First-principles data

gaseous Si(nPr)Cl, name: chloro(propyl)silicon
functional: binary-encounter-Bethe (BEB) theory on G0W0 levels//ωB97X-D3(BJ)
remark: not checked against measurements
electron-impact ionization rate coefficient (Maxwellian electrons, kT = 2 eV): 5e-16 m³/s
electron-impact ionization rate coefficient (Maxwellian electrons, kT = 3 eV): 3.8e-15 m³/s
electron-impact ionization rate coefficient (Maxwellian electrons, kT = 5 eV): 2.4e-14 m³/s
electron-impact ionization rate coefficient (Maxwellian electrons, kT = 10 eV): 1.2e-13 m³/s

gaseous LaCl3(CO), name: carbonyltrichlorolanthanum
functional: binary-encounter-Bethe (BEB) theory on Hartree-Fock orbitals with an ωB97M-V threshold
remark: not checked against measurements
electron-impact ionization rate coefficient (Maxwellian electrons, kT = 2 eV): 3.5e-16 m³/s
electron-impact ionization rate coefficient (Maxwellian electrons, kT = 3 eV): 3.3e-15 m³/s
electron-impact ionization rate coefficient (Maxwellian electrons, kT = 5 eV): 2.3e-14 m³/s
electron-impact ionization rate coefficient (Maxwellian electrons, kT = 10 eV): 1.2e-13 m³/s

gaseous RuF5, name: ruthenium pentafluoride
functional: binary-encounter-Bethe (BEB) theory on G0W0 levels//ωB97X-D3(BJ)
remark: not checked against measurements
electron-impact ionization rate coefficient (Maxwellian electrons, kT = 2 eV): 2.8e-17 m³/s
electron-impact ionization rate coefficient (Maxwellian electrons, kT = 3 eV): 4.7e-16 m³/s
electron-impact ionization rate coefficient (Maxwellian electrons, kT = 5 eV): 5.4e-15 m³/s
electron-impact ionization rate coefficient (Maxwellian electrons, kT = 10 eV): 4.3e-14 m³/s

gaseous InH(OH), name: hydrido(hydroxo)indium
functional: binary-encounter-Bethe (BEB) theory on G0W0 levels//ωB97X-D3(BJ)
remark: not checked against measurements
electron-impact ionization rate coefficient (Maxwellian electrons, kT = 2 eV): 3.4e-16 m³/s
electron-impact ionization rate coefficient (Maxwellian electrons, kT = 3 eV): 2.1e-15 m³/s
electron-impact ionization rate coefficient (Maxwellian electrons, kT = 5 eV): 1.1e-14 m³/s
electron-impact ionization rate coefficient (Maxwellian electrons, kT = 10 eV): 5.2e-14 m³/s

gaseous CuF(dmap), name: (1-dimethylamino-2-propoxo)fluorocopper
functional: binary-encounter-Bethe (BEB) theory on G0W0 levels//ωB97X-D3(BJ)
remark: not checked against measurements
electron-impact ionization rate coefficient (Maxwellian electrons, kT = 2 eV): 3.3e-16 m³/s
electron-impact ionization rate coefficient (Maxwellian electrons, kT = 3 eV): 2.9e-15 m³/s
electron-impact ionization rate coefficient (Maxwellian electrons, kT = 5 eV): 2.1e-14 m³/s
electron-impact ionization rate coefficient (Maxwellian electrons, kT = 10 eV): 1.2e-13 m³/s

gaseous TeH(NEtMe), name: (ethylmethylamido)hydridotellurium
functional: binary-encounter-Bethe (BEB) theory on G0W0 levels//ωB97X-D3(BJ)
remark: not checked against measurements
electron-impact ionization rate coefficient (Maxwellian electrons, kT = 2 eV): 9.5e-16 m³/s
electron-impact ionization rate coefficient (Maxwellian electrons, kT = 3 eV): 5.9e-15 m³/s
electron-impact ionization rate coefficient (Maxwellian electrons, kT = 5 eV): 3.1e-14 m³/s
electron-impact ionization rate coefficient (Maxwellian electrons, kT = 10 eV): 1.4e-13 m³/s

gaseous PH3, name: phosphine
functional: binary-encounter-Bethe (BEB) theory on G0W0 levels//ωB97X-D3(BJ)
remark: not checked against measurements
electron-impact ionization rate coefficient (Maxwellian electrons, kT = 2 eV): 1.4e-16 m³/s
electron-impact ionization rate coefficient (Maxwellian electrons, kT = 3 eV): 1.2e-15 m³/s
electron-impact ionization rate coefficient (Maxwellian electrons, kT = 5 eV): 7.9e-15 m³/s
electron-impact ionization rate coefficient (Maxwellian electrons, kT = 10 eV): 4e-14 m³/s

gaseous TeBr3, name: tellurium tribromide
functional: binary-encounter-Bethe (BEB) theory on G0W0 levels//ωB97X-D3(BJ)
remark: not checked against measurements
electron-impact ionization rate coefficient (Maxwellian electrons, kT = 2 eV): 7.9e-16 m³/s
electron-impact ionization rate coefficient (Maxwellian electrons, kT = 3 eV): 6e-15 m³/s
electron-impact ionization rate coefficient (Maxwellian electrons, kT = 5 eV): 3.5e-14 m³/s
electron-impact ionization rate coefficient (Maxwellian electrons, kT = 10 eV): 1.6e-13 m³/s

gaseous Br2, name: bromine
functional: binary-encounter-Bethe (BEB) theory on G0W0 levels//ωB97X-D3(BJ)
remark: not checked against measurements
electron-impact ionization rate coefficient (Maxwellian electrons, kT = 2 eV): 2.5e-16 m³/s
electron-impact ionization rate coefficient (Maxwellian electrons, kT = 3 eV): 2.2e-15 m³/s
electron-impact ionization rate coefficient (Maxwellian electrons, kT = 5 eV): 1.4e-14 m³/s
electron-impact ionization rate coefficient (Maxwellian electrons, kT = 10 eV): 6.7e-14 m³/s

gaseous Y(NCO)3, name: tris(isocyanato)yttrium
functional: binary-encounter-Bethe (BEB) theory on G0W0 levels//ωB97X-D3(BJ)
remark: not checked against measurements
electron-impact ionization rate coefficient (Maxwellian electrons, kT = 2 eV): 2.7e-16 m³/s
electron-impact ionization rate coefficient (Maxwellian electrons, kT = 3 eV): 2.5e-15 m³/s
electron-impact ionization rate coefficient (Maxwellian electrons, kT = 5 eV): 1.9e-14 m³/s
electron-impact ionization rate coefficient (Maxwellian electrons, kT = 10 eV): 1.1e-13 m³/s

gaseous GeH3(SiMe3), name: (trimethylsilyl)germane
functional: binary-encounter-Bethe (BEB) theory on G0W0 levels//ωB97X-D3(BJ)
remark: not checked against measurements
electron-impact ionization rate coefficient (Maxwellian electrons, kT = 2 eV): 4.6e-16 m³/s
electron-impact ionization rate coefficient (Maxwellian electrons, kT = 3 eV): 4e-15 m³/s
electron-impact ionization rate coefficient (Maxwellian electrons, kT = 5 eV): 2.6e-14 m³/s
electron-impact ionization rate coefficient (Maxwellian electrons, kT = 10 eV): 1.4e-13 m³/s

gaseous Sr(OH), name: hydroxostrontium
functional: binary-encounter-Bethe (BEB) theory on G0W0 levels//ωB97X-D3(BJ)
remark: not checked against measurements
electron-impact ionization rate coefficient (Maxwellian electrons, kT = 2 eV): 4.2e-15 m³/s
electron-impact ionization rate coefficient (Maxwellian electrons, kT = 3 eV): 1.4e-14 m³/s
electron-impact ionization rate coefficient (Maxwellian electrons, kT = 5 eV): 4e-14 m³/s
electron-impact ionization rate coefficient (Maxwellian electrons, kT = 10 eV): 1e-13 m³/s